First-principles data

COSe (space group R3m, #160) by LDA -> hole mass (harmonic mean over directions) 1.962 m_e, shear modulus (Hill average) 6.27 GPa, Young's modulus (Hill average) 15.95 GPa, elastic constant C11 15.59 GPa, elastic constant C12 7.20 GPa